{"formula": "RbKRuBr6", "sg": "C2", "xc": "r²SCAN+rVV10 shifted to the HSE06 gap", "zero-frequency electronic refractive index": 1.97, "electronic contribution to the dielectric constant": 3.87, "RI at 589 nm": 2.27, "Δn (long-wavelength limit)": 0.086, "birefringence Δn at 589 nm": 0.331, "photon energy hν at the 1 per micron onset of direct absorption [eV]": 1.86}
{"formula": "Cr3SeI4Cl3", "sg": "P3m1", "xc": "r²SCAN+U+rVV10 shifted to the HSE06 gap", "zero-frequency electronic refractive index": 2.43, "electronic contribution to the dielectric constant": 5.90, "RI at 589 nm": 2.90, "Δn (long-wavelength limit)": 0.209, "birefringence Δn at 589 nm": 0.387, "photon energy hν at the 1 per micron onset of direct absorption [eV]": 1.96}
{"formula": "SrFe(AsO4)2", "sg": "C2/m", "xc": "r²SCAN+U shifted to the HSE06 gap", "zero-frequency electronic refractive index": 2.14, "electronic contribution to the dielectric constant": 4.58, "RI at 589 nm": 2.56, "Δn (long-wavelength limit)": 0.212, "birefringence Δn at 589 nm": 0.490, "photon energy hν at the 1 per micron onset of direct absorption [eV]": 1.69}
{"formula": "kieserite-type ZnSeO4·H2O", "xc": "r²SCAN shifted to the HSE06 gap", "zero-frequency electronic refractive index": 1.71, "electronic contribution to the dielectric constant": 2.93, "RI at 589 nm": 1.73, "Δn (long-wavelength limit)": 0.066, "birefringence Δn at 589 nm": 0.068, "V-number": 52}
{"formula": "indium(III) selenide", "sg": "P-3m1", "expt.": "In2Se3 (phase not stated): electronic permittivity = 9.53", "xc": "r²SCAN+rVV10 shifted to the HSE06 gap", "zero-frequency electronic refractive index": 3.03, "electronic contribution to the dielectric constant": 9.16, "RI at 589 nm": 3.36, "Δn (long-wavelength limit)": 0.034, "birefringence Δn at 589 nm": 0.105, "photon energy hν at the 1 per micron onset of direct absorption [eV]": 1.18}
{"formula": "Ba3SnNb2O9 (barium tin niobium oxide)", "sg": "P-3m1", "xc": "r²SCAN shifted to the HSE06 gap", "zero-frequency electronic refractive index": 2.30, "electronic contribution to the dielectric constant": 5.29, "RI at 589 nm": 2.54, "Δn (long-wavelength limit)": 0.058, "birefringence Δn at 589 nm": 0.021, "photon energy hν at the 1 per micron onset of direct absorption [eV]": 2.17}
{"formula": "LiHgPu2O8 (lithium mercury plutonium oxide)", "sg": "Cmmm", "xc": "r²SCAN shifted to the HSE06 gap", "zero-frequency electronic refractive index": 3.43, "electronic contribution to the dielectric constant": 11.7, "RI at 589 nm": 2.68, "Δn (long-wavelength limit)": 2.724, "birefringence Δn at 589 nm": 0.537, "photon energy hν at the 1 per micron onset of direct absorption [eV]": 0.74}
{"formula": "Rb3ErNb2O8", "sg": "P-3m1", "xc": "r²SCAN shifted to the HSE06 gap", "zero-frequency electronic refractive index": 1.78, "electronic contribution to the dielectric constant": 3.16, "RI at 589 nm": 1.81, "Δn (long-wavelength limit)": 0.058, "birefringence Δn at 589 nm": 0.061, "V-number": 41}
{"formula": "Y2SnS4 (yttrium tin sulfide)", "sg": "C2/m", "xc": "r²SCAN+rVV10 shifted to the HSE06 gap", "zero-frequency electronic refractive index": 2.67, "electronic contribution to the dielectric constant": 7.10, "RI at 589 nm": 3.09, "Δn (long-wavelength limit)": 0.148, "birefringence Δn at 589 nm": 0.453, "photon energy hν at the 1 per micron onset of direct absorption [eV]": 2.14}
{"formula": "C8H10Cl2O4Pb2", "sg": "P21/c", "xc": "r²SCAN shifted to the HSE06 gap + spin-orbit coupling", "zero-frequency electronic refractive index": 1.89, "electronic contribution to the dielectric constant": 3.56, "RI at 589 nm": 1.93, "Δn (long-wavelength limit)": 0.083, "birefringence Δn at 589 nm": 0.091, "V-number": 27}
{"formula": "HgZnSe2 (mercury zinc selenide)", "sg": "Pmn21", "xc": "r²SCAN+rVV10 shifted to the HSE06 gap", "zero-frequency electronic refractive index": 2.81, "electronic contribution to the dielectric constant": 7.90, "RI at 589 nm": 2.92, "Δn (long-wavelength limit)": 0.099, "birefringence Δn at 589 nm": 0.165, "photon energy hν at the 1 per micron onset of direct absorption [eV]": 0.94}
{"formula": "RbHgIF2", "sg": "P21/m", "xc": "r²SCAN+rVV10 shifted to the HSE06 gap", "zero-frequency electronic refractive index": 1.79, "electronic contribution to the dielectric constant": 3.21, "RI at 589 nm": 1.84, "Δn (long-wavelength limit)": 0.260, "birefringence Δn at 589 nm": 0.303, "V-number": 20}
{"formula": "Na2Li2IrO4 (sodium lithium iridium oxide)", "sg": "C2/m", "xc": "r²SCAN shifted to the HSE06 gap", "zero-frequency electronic refractive index": 2.23, "electronic contribution to the dielectric constant": 4.97, "Δn (long-wavelength limit)": 0.800, "birefringence Δn at 589 nm": 1.081, "photon energy hν at the 1 per micron onset of direct absorption [eV]": 1.60, "theoretical energy difference ΔE (absorption onset minus band gap) [eV]": 0.11}
{"formula": "CaBiSbO6", "sg": "P-31c", "xc": "r²SCAN shifted to the HSE06 gap", "zero-frequency electronic refractive index": 1.94, "electronic contribution to the dielectric constant": 3.75, "RI at 589 nm": 1.99, "Δn (long-wavelength limit)": 0.101, "birefringence Δn at 589 nm": 0.107, "V-number": 23}
{"formula": "Ba2P2O7", "sg": "Pnma", "xc": "r²SCAN shifted to the HSE06 gap", "zero-frequency electronic refractive index": 1.62, "electronic contribution to the dielectric constant": 2.62, "RI at 589 nm": 1.63, "Δn (long-wavelength limit)": 0.007, "birefringence Δn at 589 nm": 0.008, "V-number": 73}
{"formula": "C14H13N3", "sg": "P-1", "xc": "r²SCAN+rVV10 shifted to the HSE06 gap", "zero-frequency electronic refractive index": 1.84, "electronic contribution to the dielectric constant": 3.38, "RI at 589 nm": 1.92, "Δn (long-wavelength limit)": 0.462, "birefringence Δn at 589 nm": 0.560, "V-number": 13}